Computed values

| Formula | Symmetry | Method | Remark | Energy of mixing from RuAl2 and RuGa2 in the Fddd structure [meV/atom] |
|---|---|---|---|---|
| RuAlGa | Fdd2 | r²SCAN | doubtful: two programs disagree under PBEsol | -18.20 |